Task: estimate the PBE0-D3(BJ) on r2SCAN+rVV10 geometries result for one He atom in hydrogenated amorphous carbon with 36 atomic percent hydrogen (simulated as C$_{96}$H$_{54}$) (lowest-energy interstitial site of one cell, centre 2.77 Å from the nearest pristine host atom, shortest contact with the host He···H 2.77 Å) (remark: not checked against measurements; the glass is a bond-switching model).
Answer: incorporation energy relative to the isolated gas species (negative if bound) -0.05 eV

Q: What does DFT-r2SCAN give for an extra Zn atom in amorphous sp²-bonded BN (charge +1, Fermi level at mid-gap, mean over cells' lowest sites) (remark: not checked against measurements; the glass is a bond-switching model; the glass settled further in some cells)?
A: The solution energy with bulk zinc as the reference state is 0.96 eV and the formation energy with μ_Zn set to the energy of an isolated Zn atom is -0.51 eV.

Task: estimate the PBEsol on r2SCAN geometries result for K_i in amorphous Ta$_4$N$_5$ (inserted into the largest voids, then relaxed, average over sites) (remark: not checked against measurements; a learned potential made the glass).
Answer: solution energy with bulk potassium as the reference state 0.34 eV

Task: estimate the optB86b-vdW on r2SCAN geometries result for the point defect Cu$_{N}$ in tetragonal TiAlN$_2$ (I4$_1$/amd) (chemically ordered alloy) (remark: not checked against measurements).
Answer: heat of solution of copper (references: bulk Cu, N$_2$) 7.99 eV

Task: estimate the r2SCAN+rVV10 on r2SCAN geometries result for an isolated Ru atom dissolved in borosilicate glass (B/Si = 4/15) (+1 charge state, Fermi level at the middle of the gap, averaged over supercells using the most stable site in each) (remark: not checked against measurements; the glass is a bond-switching model).
Answer: solution energy with bulk ruthenium as the reference state 4.80 eV and formation energy with μ_Ru set to the energy of an isolated Ru atom -1.87 eV

Task: estimate the HSE06 on r2SCAN geometries result for Na_i in amorphous Al$_3$O$_3$N (+1 charge state, Fermi level at the middle of the gap, averaged over supercells using the most stable site in each) (remark: not checked against measurements; a learned potential made the glass; the glass settled further in some cells).
Answer: formation energy with μ_Na set to the energy of an isolated Na atom -2.07 eV

Q: What does PBEsol on rescaled r2SCAN geometries give for interstitial Br in NiAl (Pm-3m) (most stable site, Br next to 4 Ni and 4 Al, Br taken from Br2 gas) (remark: not checked against measurements; the small cell strains the interstitial, raising its energy)?
A: The dissolution energy neglecting zero-point vibrations is 6.99 eV and the energy of dissolution (r2SCAN ZPVE included) is 7.02 eV.

Task: estimate the r2SCAN+rVV10 on r2SCAN geometries result for one extra Bi atom in 7% F fluorosilicate glass (SiOF) (-1 charge state, Fermi level at the middle of the gap, averaged over supercells using the most stable site in each) (remark: not checked against measurements; the glass is a bond-switching model).
Answer: solution energy with bulk bismuth as the reference state 4.85 eV and formation energy with μ_Bi set to the energy of an isolated Bi atom 2.31 eV

Task: estimate the optB86b-vdW on r2SCAN geometries result for Cu on Ta's site in Ta4N3 (I4/mmm) (an ordered alloy, the lowest of the inequivalent sites, rich limits set by the pure elements or spontaneous vacancies, ignoring other compounds) (remark: not checked against measurements).
Answer: E$_{sol}$(Cu), Ta-rich, μ_Cu = E$_{bulk}$(Cu) 1.56 eV and E$_{sol}$(Cu), N-rich, μ_Cu = E$_{bulk}$(Cu) 0.76 eV

Task: estimate the PBEsol on r2SCAN geometries result for Cu_i in amorphous TiSi (inserted into the largest voids, then relaxed, average over sites) (remark: not checked against measurements; a learned potential made the glass).
Answer: solution energy with bulk copper as the reference state -0.01 eV

Task: estimate the r2SCAN on r2SCAN+rVV10 geometries result for one H2 molecule in amorphous SiO_x (x = 1.75) in a supercell of composition Si$_{40}$O$_{70}$ (lowest-energy interstitial site of one cell, centre 3.07 Å from the nearest pristine host atom, shortest contact with the host H···O 2.85 Å) (remark: not checked against measurements; the glass is a bond-switching model).
Answer: incorporation energy relative to the isolated gas species (negative if bound) -0.05 eV

Task: estimate the RPBE on r2SCAN geometries result for the point defect Ru$_{Hf}$ in cubic hafnium(III) nitride (HfN) (Fm$\bar{3}$m) (rich conditions defined by equilibrium with the elemental solids or by vacancy formation energies falling to zero, other intermetallic or compound phases disregarded) (remark: not checked against measurements).
Answer: E$_{sol}$(Ru), Hf-rich, μ_Ru = E$_{bulk}$(Ru) 3.47 eV and E$_{sol}$(Ru), N-rich, μ_Ru = E$_{bulk}$(Ru) 2.71 eV

Task: estimate the DFT-r2SCAN result for F trapped at a vacancy of Co in CoSi (P213) (F next to 1 Si, including the vacancy's formation, F taken from F2 gas, removed Co referred to the pure element) (remark: not checked against measurements).
Answer: dissolution energy neglecting zero-point vibrations 1.22 eV and solution energy E$_{sol}$ including zero-point energy 1.24 eV

Task: estimate the RPBE on r2SCAN geometries result for Mo_i in amorphous TiN (inserted into the largest voids, then relaxed, average over sites) (remark: not checked against measurements; a learned potential made the glass; the glass settled further at some sites).
Answer: solution energy with bulk molybdenum as the reference state 1.04 eV

Q: What does RPBE on rescaled r2SCAN geometries give for one O atom captured by the Ti monovacancy in orthorhombic titanium monosilicide (TiSi) (Pnma) (O with 1 Si and 2 Ti neighbors, incl. vacancy formation, μ_O from H$_2$O with H$_2$ released, μ_Ti from pure Ti) (remark: not checked against measurements)?
A: The dissolution energy neglecting zero-point vibrations is 3.66 eV and the energy of dissolution (r2SCAN ZPVE included) is 3.44 eV.

Task: estimate the DFT-r2SCAN result for Al_i in amorphous Ru$_{50}$Ta$_{50}$ (inserted into the largest voids, then relaxed, average over sites) (remark: not checked against measurements; a learned potential made the glass).
Answer: solution energy with bulk aluminum as the reference state -0.41 eV and E$_{sol}$(TS) of the lowest-barrier hop, ref. bulk Al 0.97 eV